DFT results

Compound; Symmetry; Case; Method; Remark; Result
monoclinic Ta2Pd4Au3; No. 12; -; PBEsol; -; V/N 16 Å3/atom
tetragonal PdNi3(110) surface; No. 123; 3.6 Å film; mBEEF; doubtful: it includes the strain energy of another functional's geometry; surface energy σ 1.8 J/m^2
orthorhombic InTaO4; No. 30; neutral tantalum-on-indium antisite (Ta_In), 24-atom cell; r2SCAN; -; total spin moment per cell 1.938 Bohr magnetons
tetragonal In3Ga2As2Sb3(100) surface; No. 119; 4.4 Å film; HISS; -; calculated bandgap 1.2 eV
Ca2Ir3AuGe4; P-4m2; neutral Xe interstitial, 30-atom cell; r2SCAN; -; DOS within ~0.4 eV of EF 0.400 states/eV per atom
tetragonal BaFeRhAs2; No. 119; neutral iron vacancy defect (Vac_Fe), 25-atom cell; r2SCAN; -; "mean radial displacement of the defect's first coordination shell (positive outward) -0.003 Å; greatest distance moved by any host atom 0.093 Å"
monoclinic Cs2H4AsPO8; No. 5; -; SevenNet-l3i5 (machine-learned potential); -; bulk modulus B 21 GPa
Ir4Zn5; I4/mmm; (110) surface, 22.5 Å film; PBEsol; -; surface energy σ 2.5 J/m^2